Calculations on the (110) surface of KO3 (I4/mcm) (ending in half a plane of K over O, from the bulk band edges) with HSE yield a valence band maximum below the vacuum level of 5.39 eV.